Relaxed structures from a DFT study of the reaction SiHCl3* → SiCl3* + H* on Si-terminated MnP-type RhSi(011) (axes b < a < c) precovered with 7.6 Cl per nm²

They can include metastable forms and reference structures, such as a clean host or a free molecule. Learned potentials proposed many of the starting structures, and made any amorphous part.

A slab (Cl12Rh48Si48), relaxed in rev-vdW-DF2 with the first 48 atoms held:
108
Lattice="13.2151 0 0 -5.5688 11.9845 0 0 0 25" pbc="T T F"
Si 12.645 1.027 6
Si 5.431 1.414 6
Si 7.949 4.023 6
Si 0.735 4.41 6
Si 3.253 7.019 6
Si 9.255 7.406 6
Si -1.443 10.016 6
Si 4.559 10.403 6
Rh 10.353 0.718 6.726
Rh 1.421 2.201 6.726
Rh 5.657 3.714 6.726
Rh 9.94 5.197 6.726
Rh 0.961 6.71 6.726
Rh 5.244 8.194 6.726
Rh -3.735 9.707 6.726
Rh 0.548 11.19 6.726
Rh 3.475 0.243 6.992
Rh 7.711 1.756 6.992
Rh -1.221 3.239 6.992
Rh 3.015 4.752 6.992
Rh 7.298 6.235 6.992
Rh -1.681 7.748 6.992
Rh 2.602 9.231 6.992
Rh 6.838 10.744 6.992
Si 3.701 2.543 7.718
Si 9.702 2.93 7.718
Si -0.995 5.539 7.718
Si 5.006 5.926 7.718
Si 7.524 8.535 7.718
Si 0.31 8.922 7.718
Si 2.828 11.531 7.718
Si -4.386 11.918 7.718
Si 0.161 2.173 8.795
Si 6.162 2.559 8.795
Si 8.68 5.169 8.795
Si 1.466 5.556 8.795
Si 3.984 8.165 8.795
Si -3.23 8.552 8.795
Si -0.712 11.161 8.795
Si 5.289 11.548 8.795
Rh 6.848 0.35 9.521
Rh 11.084 1.863 9.521
Rh 2.152 3.346 9.521
Rh 6.388 4.859 9.521
Rh -2.544 6.343 9.521
Rh 1.692 7.856 9.521
Rh 5.975 9.339 9.521
Rh -3.004 10.852 9.521
Rh -0.455 4.395 9.716
Rh 3.743 5.931 9.707
Rh -0.946 8.943 9.748
Rh 3.372 10.406 9.736
Rh 4.238 1.403 9.791
Rh 8.445 2.934 9.791
Rh 8.052 7.385 9.758
Rh 7.563 11.909 9.751
Si 9.111 0.729 10.517
Si 1.95 1.07 10.516
Si 4.416 3.721 10.471
Si 10.483 4.087 10.48
Si -0.293 6.724 10.494
Si 5.768 7.058 10.495
Si 8.231 9.707 10.503
Si 1.075 10.064 10.484
Si 5.673 0.406 11.618
Si 6.947 3.784 11.6
Si 4.745 9.388 11.634
Si 11.663 0.867 11.655
Si 0.947 3.419 11.706
Si 9.532 6.466 11.661
Si 2.268 6.801 11.691
Si -2.429 9.783 11.662
Rh -1.386 3.193 12.21
Rh 3.01 4.571 12.151
Rh 2.438 9.139 12.178
Rh 3.362 0.119 12.328
Rh 7.65 1.578 12.332
Rh 7.188 6.1 12.262
Rh -1.655 7.591 12.26
Rh 6.757 10.591 12.254
Rh 0.707 1.135 12.446
Rh 0.317 5.612 12.419
Rh 4.547 7.141 12.447
Rh 5.018 2.631 12.508
Rh 9.201 4.154 12.456
Rh 8.813 8.641 12.462
Rh -0.144 10.151 12.522
Rh 4.138 11.601 12.471
Si 9.932 2.003 13.301
Si 2.703 2.357 13.282
Si 5.08 4.952 13.312
Si -1.935 5.33 13.283
Si 0.561 7.927 13.292
Si 6.553 8.241 13.295
Si -4.244 10.927 13.301
Si 1.942 11.19 13.37
Cl 6.387 1.964 14.416
Cl 8.009 5.107 14.356
Cl 5.517 10.915 14.358
Cl -1.341 11.107 14.415
Cl 2.345 2.534 15.312
Cl -1.966 5.485 15.345
Cl 0.948 7.669 15.309
Cl 10.116 1.999 15.357
Cl 4.846 5.114 15.359
Cl 6.722 8.119 15.355
Cl -4.408 11.021 15.362
Cl 2.038 11.1 15.43
